Simulation summary

With HSE06, we obtain for Mg₂Ge₂PBi₂As (C2, #5) (remark: doubtful: it includes the strain energy of another functional's geometry) an energy of mixing from Mg2Ge2PAs3 and Mg2Ge2PBi3 in the C2 structure of 32.98 meV/atom.